First-principles data

Task: estimate the PET-MAD-S 1.6 (machine-learned potential) result for 3C-silicon carbide.
Answer: energy relative to the R3m structure -3.23 meV/atom